Computed values

SevenNet-0 (machine-learned potential) run on tetragonal GaCuZn₄As (P4/mmm) finished: V/N = 16.7 Å³/atom